DFT results

Calculations on BaNiSi₂O₆ (I4/mmm) with r2SCAN+U yield a formation energy per atom of -2.79 eV per atom.